Compound	Space group	Theory	Incompressibility [GPa]
Ag2Al6As3PTe4	#42	PET-OMat-S (machine-learned potential)	54
CoAuCuSn3	#164	DFT (PBEsol)	109
Ag2SnTiS4	#31	DFT (PBEsol)	41
Cs2PbSn2Te4	C2/m	PET-MAD-S 1.6 (machine-learned potential)	18